Calculated properties

Calculations on Er₇In₉O₂₄ (erbium indium oxide) (R3̄, no. 148) with r²SCAN yield a bulk modulus K of 164 GPa.
Calculations on Sn₃Co₃FeThSb₉ (R3, no. 146) with r2SCAN+rVV10 yield an elastic shear modulus of 67 GPa and a Young modulus of 164 GPa.
Calculations on beta-SrCN2 (R-3m) with r2SCANh yield an electronic dielectric constant of 2.95, a min. optical phonon freq. (Γ point) of 206 cm^-1 and a highest zone-centre phonon wavenumber with the longitudinal-optical (LO) correction of 2214 cm^-1.
With r²SCAN, we obtain for a (101̄0) slab of Mg₂In intermetallic (P6̄2m, no. 189) a surface formation energy of 0.66 J/m².
Calculations on a (101̄1) slab of LuTaP₂ (lutetium tantalum phosphide) (P6₃/mmc, no. 194) with r²SCAN yield a surface formation energy of 1.50 J/m².
Calculations on Mg₂Cu₃Zn intermetallic (R3̄m, no. 166) with the RPA on formation and cohesion (on r2SCAN's orbitals) yield a formation energy from exact exchange plus RPA correlation (EXX+RPA) of -0.16 eV atom⁻¹ and an atomisation energy per atom within the random phase approximation (RPA) of 2.43 eV atom⁻¹.
Calculations on the (112) surface of Sc2HfAu6 (I4/mmm) with GGA-PBEsol yield a work function φ of 4.11 eV.
With a learned potential, on a structure that the potential relaxed and DFT didn't, we obtain for NbSc₂CO₂ (I4/mmm, no. 139) a V_MLIP (MLIP-relaxed geometry, not DFT-relaxed) of 11.06 Å^3/atom, a formation energy from a machine-learning potential on its own relaxed structure without DFT relaxation of -2.329 eV atom⁻¹ and an energy relative to competing phases from a machine-learning potential, on a geometry optimized with the potential but not with DFT of 203 meV per atom.
With r2SCAN+rVV10, we obtain for PdPtSe₃ (palladium platinum selenide) (P2/c, no. 13) a ΔEf of -0.25 eV atom⁻¹.
With r2SCAN+rVV10, we obtain for LiMg4Pd4GeSb3 (Pmm2) a ΔEf of -0.62 eV atom⁻¹.
Calculations on ScNbTe3 (R3m) with GGA-PBEsol yield an atomic volume of 26.2 Å^3/atom.
With a photodiode's simulation (drift-diffusion, with HSE06's gap and carriers and r2SCAN+rVV10's spectrum), we obtain for In2SbSe2 (C2/m) (wavelength: 980, thickness: 1000, diameter: 20, bias: 1, gap: HSE06, bands: hse06) (remark: for evenly absorbed light, since the calculation absorbs none) a photodiode 3 dB bandwidth of 1.98 GHz and a saturation current density J_sat of 310.5 A/cm².
Calculations on NaAlO₂ (sodium aluminum oxide) (P2₁/c, no. 14) with GGA-PBEsol (remark: without LO-TO splitting) yield an ω_max(Γ) of 860 cm^-1.
With r2SCANh, we obtain for ZnMo₃Se₄ (zinc molybdenum selenide) (P1, no. 1) an atomic volume of 20.1 Å^3/atom.
Calculations on IrReGeSi₂ (Pbcn, no. 60) with HSE06 yield a calculated band gap of 0.80 eV.
With Boltzmann equation in PET-OMat, on a structure that the potential relaxed and DFT didn't, we obtain for MnCN₂ (R3̄m, no. 166) (temperature: 300) an average phonon linewidth-to-frequency ratio at 300 K from the Boltzmann transport equation with a machine-learned interatomic potential of 2.00 %, a κC/(κP + κC) at 300 K (phonon BTE, ML potential) of 2.00 %, a τ_4ph⁻¹/τ_tot⁻¹ for heat-carrying phonons at T = 300 K (machine-learned potential, Boltzmann equation) of 18.0 % and a phonon mean free path at 50% cumulative lattice thermal conductivity at 300 K (BTE, machine-learning potential) of 12.1 nm.
With r2SCANh, we obtain for KCuS2 (Cmcm) a ΔEf of -0.68 eV atom⁻¹.
With r2SCAN+rVV10, we obtain for a (001) slab of AgCu₂TaTe₄ (silver copper tantalum telluride) (P4̄2m, no. 111) (remark: may be polar) a surface formation energy of 0.58 J/m².
Calculations on Li3Y13O10N6 (P4/mmm) (compare: mixture) with LDA yield a V_LDA of 12.93 Å^3/atom and an E_form calculated within the LDA of -2.832 eV atom⁻¹.
With HSE06, we obtain for KGaSi7Te12 (P1) an atomic volume of 46.2 Å^3/atom.
Calculations on Ruddlesden-Popper TiSr₂O₄ with r²SCAN yield an elastic shear modulus of 82 GPa and a Young modulus of 207 GPa.
With r2SCAN+rVV10, we obtain for Tl₂ReTcS₄ (thallium rhenium technetium sulfide) (P1, no. 1) an atomic volume of 23.3 Å^3/atom.
Calculations on Ni₂Pd₃ intermetallic (P4/nmm, no. 129) with r²SCAN yield an atomic volume of 13.3 Å^3/atom.
With r²SCAN, we obtain for BaSn₂WO₆ (barium tin tungsten oxide) (R3̄, no. 148) a calculated density of 6.65 g cm⁻³ and a cohesion energy of 5.39 eV atom⁻¹.